Computed values

r2SCAN+rVV10 predicts that K2Sr2Mg5Ti2Sb6TeO30 (P3) has a volume of 12.8 Å³ per atom.
r2SCAN gives cubic SiO2 (I-43m) a bulk modulus of 20 GPa. Experiment gives SiO2 (phase not stated) a bulk modulus of 38 GPa (silica).
r2SCAN+rVV10 predicts that NaBi2OS2Cl (P4/nmm) has a formation energy of -1.17 eV per atom.
r2SCAN predicts that NaGd2Os5Si5 (P4/nmm) (remark: the magnetic order is undecided) has a largest atomic moment of 7.10 μB, a magnetisation of 0.75 T, a size of the spin polarisation at Fermi level of 5 % and a lead of parallel spins over the best other order of 0.0 meV per magnetic atom.
r2SCAN gives the (021) surface of Tm2Ni3Si5 (Ibam) (no spin) a work function of 4.34 eV.
band alignment in G0W0 (on r2SCAN's bands) gives a trigonal Ge3N4(0001) slab (P31c) (remark: about 0.3 eV more on a face of like energy) a margin for making hydrogen at pH 7 by G0W0 of 0.16 eV and a limiting margin for splitting neutral water by G0W0 at the most stable face of 0.16 eV.
r2SCAN gives hexagonal NaW3C2N2 (P63/mmc) a net magnetic moment of 0.00 μB per atom.
r2SCAN+rVV10 gives tetragonal Y4Bi2O (I4/mmm) a volume of 25.1 Å³ per atom.
r2SCAN gives tetragonal Ni11Ru11Al20Te2 (P-4m2) a formation energy of -0.60 eV per atom.
r2SCAN predicts that orthorhombic Fe2B (Fddd) has a density of 7.39 g/cm³, an energy above competing phases of 6 meV/atom, a cohesive energy of 5.41 eV/atom and a states at Fermi level of 0.53 per eV per atom. When Fe2B (I4/mcm) is measured, the density is 7.43 g/cm³.
r2SCAN gives orthorhombic Ti7N8 (Cmmm) a formation energy of -1.83 eV per atom.
r2SCAN predicts that the neutral calcium vacancy (V_Ca) in monoclinic CaRhTe3 (P21/c) (at the Ca-rich extreme) has a formation energy of 4.36 eV.
an optimally tuned hybrid (PBE-based, with a spin-orbit correction) gives tetragonal SrCa2SnTe4 (I4/mmm) a calculated excess of the least direct gap over the band gap, by the optimally tuned hybrid of 0.02 eV.
r2SCAN gives a neutral S vacancy in PrCuS2 (P21/c) (S-rich) a formation energy of 3.55 eV.
r2SCAN predicts that Hf2O3(OH)2 (P21/c) has a volume of 9.7 Å³ per atom.
HSE06 gives monoclinic CsNaGe2O5 (P21/c) a calculated least direct gap of 4.92 eV, a calculated band gap with spin-orbit coupling of 4.92 eV, a density of 4.06 g/cm³ and an energy above competing phases of 7 meV/atom.
r2SCAN+rVV10 predicts that LiAgSiTe3 (Cc) has a volume of 29.4 Å³ per atom.
r2SCAN gives cubic LiHfPtAl (F-43m) a net magnetic moment of 0.00 μB per atom.
r2SCAN+rVV10 gives chalcopyrite BeSnAs2 a bulk modulus of 70 GPa.
r2SCAN+rVV10 gives ZnBe4Se5 (P21) a bulk modulus of 78 GPa.
r2SCAN predicts that cubic HfTi2Os (Fm-3m) has a formation energy of -0.22 eV per atom.
r2SCAN gives cubic Pb3Sb3O11 (Pn-3) a shear modulus of 64 GPa and a Young's modulus of 164 GPa.
r2SCAN+rVV10 gives a hexagonal KCu2Au3(21-30) slab (P6/mmm) a surface energy of 1.09 J/m².
r2SCAN gives orthorhombic Pt5Zn3 (Cmmm) a formation energy of -0.50 eV per atom.